DFT results

At the HSE level, Zn3HgSSe3 (Pm, no. 6) shows a calculated direct gap Eg,dir of 1.576 eV and a median optical transition energy of 6.388 eV.
At the LDA level, Sn2HgS3 (I4/mmm) shows a lowest zone-center optical phonon frequency (negative if imaginary) of 35.16 cm⁻¹.
According to GGA-PBEsol, PtPd3Ge2 (P-6m2, no. 187) (on the lattice of PtNi3Ge2) has a calculated band-gap energy of 0.00 eV.
According to HSE, Au3Cu (Pmmn, no. 59) has a mean density of states in a window of roughly ±0.2 eV centred on EF of 0.261 states/eV per atom and a total-energy difference E − E_Pm-3m of 18.46 meV/atom.
According to r²SCAN, TaMoN (P4/nmm, no. 129) (+2% uniaxial strain along [001]) (remark: doubtful: two programs disagree under PBEsol) has a power reflection coefficient at 589 nm of 51.40 %, an optical constant k at λ = 589 nm of 2.905 and an optical constant k at λ = 193 nm of 2.662.
According to GGA-PBEsol, MgCdGe2As4 (C2, no. 5) (C2 order) has a formation energy from the elements of -0.14 eV per atom.
At the SevenNet-0 (machine-learned potential) level, Co3Ag2Cu (C2/m, no. 12) (remark: doubtful: it relaxed to a cell whose proportions differ from the given one's by over 8%) shows a lowest zone-center optical phonon frequency (negative if imaginary) of 48.57 cm⁻¹.
According to GLLB-SC, CuPN2 (I-42d, no. 122) has an effective mass of electrons of 0.43 m0.
According to SCC-DFTB+LJ (tight binding), C24H16S2 (P2_1/c, no. 14) (at 0.5 GPa) has a calculated band-gap energy of 2.05 eV.
At the GGA-PBEsol level, PuIr2Si2 (P4/nmm, no. 129) (remark: not the ground state) shows a mean density of states in a window of roughly ±0.2 eV centred on EF of 2.128 states/eV per atom, a spin polarization ratio near the Fermi energy of 76.89 % and a largest on-site spin moment of 4.764 μB.
According to GGA-PBEsol, BaAg2As2 (I4/mmm, no. 139) (at 1 GPa) has a mean density of states in a window of roughly ±0.2 eV centred on EF of 0.401 states/eV per atom.
At the GGA-PBEsol level, Zr2Ir2Zn (P4/mbm, no. 127) shows a mean density of states in a window of roughly ±0.2 eV centred on EF of 0.836 states/eV per atom.